Cd(0001)/1L-ZrSe2
functional: r²SCAN+rVV10 with HSE06 band edges
remark: this method failed a lab check: a barrier's change between two contacts, against spectra
electron barrier: 0.211 eV
hole barrier: 0.832 eV

MoSi2(001) (I4/mmm)/HfO2(10-1) (P2_1/c) interface
functional: r²SCAN+rVV10 with HSE06 band edges
remark: this method failed a lab check: a barrier's change between two metals on one substrate
electron barrier: 1.71 eV
hole barrier: 3.96 eV

ZrAl3(001) (I4/mmm)/BaSnO3(100) (Pm-3m) interface
functional: r²SCAN+rVV10 with HSE06 band edges
remark: this method failed a lab check: a barrier's change between two metals on one substrate
electron barrier: -1.29 eV
hole barrier: 3.87 eV

Pm-3m VRh3(110) on F-43m ZnS(110)
functional: r²SCAN+rVV10 with HSE06 band edges
remark: this method failed a lab check: a barrier's change between two metals on one substrate
electron barrier: 1.59 eV
hole barrier: 1.82 eV

Fm-3m Co2MnSi(110) on Pnma MoO3(100)
functional: r²SCAN+rVV10 with HSE06 band edges
remark: this method failed a lab check: a barrier's change between two metals on one substrate
electron barrier: 0.228 eV
hole barrier: 2.97 eV

Co(0001) (P6_3/mmc)/SiO2(101) (I-42d) interface
functional: r²SCAN+rVV10 with HSE06 band edges
remark: this method failed a lab check: a barrier's change between two metals on one substrate
electron barrier: 3.09 eV
hole barrier: 4.74 eV

VN(100)/1L-MoTe2
functional: r²SCAN+rVV10 with HSE06 band edges
remark: this method failed a lab check: a barrier's change between two contacts, against spectra
electron barrier: 0.339 eV
hole barrier: 1.04 eV

Nb/In2AsP(001) interface
functional: r²SCAN with HSE06 band edges
remark: this method failed a lab check: a barrier's change between two contacts on one III–V crystal; this method failed a lab check: a barrier's change between two nitrides or other such compounds on Si or Ge
electron barrier: 0.0299 eV
hole barrier: 0.721 eV